First-principles data

Compound & Space group & System & Method & Result \\
\hline
α-BeI2 & Ibam & - & PBE+D3(BJ) & distance from I to its farthest first-shell neighbor 2.418 Å \\
Mn$_2$PI & No. 8 & ε_[100] = -1%, uniaxial & DFT-PBE & distance from I to its farthest first-shell neighbor 3.322 Å; average Poisson strain 0.118 % \\